Calculated properties

With r2SCAN+rVV10, we obtain for tetragonal (P42/nmc) ZrO2 with In on 6.25% of the cation sites and compensating vacancies on 1.56% of the O sites (clamped to the polar phase's (001) plane at 0% biaxial strain, in its own lowest orientation, one quasi-random Zr30In2O63 cell) (remark: this method missed its lab check) a relative energy (polar Pca2_1 film = 0) of 18.6 meV per formula unit. With HSE06 on r2SCAN+rVV10 geometries, we obtain for P42/nmc-phase HfO2 whose cation sites are 6.25% La and whose O sites are 1.56% vacant, the vacancies compensating the dopant (clamped to the polar phase's (111) plane at -3% biaxial strain, in its own lowest orientation, one quasi-random Hf30La2O63 cell) (remark: the same calculation in r2SCAN+rVV10 missed its lab check; the tetragonal cell is distorted, and is tetragonal only on average) a relative energy (polar Pca2_1 film = 0) of -21.1 meV per formula unit. With r2SCAN+rVV10, we obtain for antipolar orthorhombic (Pbca) Hf0.5Zr0.5O2 (clamped to the polar phase's (011) plane at -3% biaxial strain, in its own lowest orientation, one quasi-random Hf16Zr16O64 cell) (remark: not checked against measurements) a relative energy (polar Pca2_1 film = 0) of -20.4 meV per formula unit.